First-principles data

| Formula | Space group | Theory | Remark | Result |
|---|---|---|---|---|
| tetragonal Ta3Nb3Ru2 | I4mm | PET-OMAD-S (machine-learned potential) | - | highest Γ-point phonon frequency of the simulation cell 217.0 cm-1; Ta3Ru–Nb3Ru mixing energy (P4/mmm endmembers as reference) 23.75 meV atom⁻¹ |
| triclinic AsPO2F2 | P1 | HSE06+D3(BJ) | - | mean atomic volume 15.5 Å³/atom |
| MgCdZn2O4 | I-4m2 | PBEsol+D3(BJ) | doubtful: the gap is so narrow that the bands may be inverted | conduction-band effective mass 0.19 mₑ |
| hexagonal Ba2Zn2SiGe | P-6m2 | PBEsol | - | lowest q = 0 optical phonon frequency ν_opt (minus sign if imaginary) 65.36 cm-1; ab-plane electron-phonon resistivity at 300 K 55.30 μΩ cm; phonon-induced electrical resistivity in the c direction at 300 K 172.4 μΩ cm; e-ph coupling constant 0.281; electronic mean free path at T = 300 K 6.999 nm |
| tetragonal Cu2Bi2O2SSe | P4mm | r2SCAN+D4 | - | hole conductivity effective mass (directional harmonic mean) 0.657 mₑ |
| hexagonal BaCdPH | P63mc | rev-vdW-DF2 | without LO-TO splitting | highest phonon wavenumber at q = 0 (without LO–TO splitting) 1160 cm-1 |
| Ag2SnSb | R3m | MACE-MPA-0 (machine-learned potential) | - | compression modulus 49 GPa |
| tetragonal Rb2CsNbSe4 | I-42m | SevenNet-0 (machine-learned potential) | doubtful: it relaxed to a cell whose proportions differ from the given one's by over 8% | mean atomic volume 48.8 Å³/atom |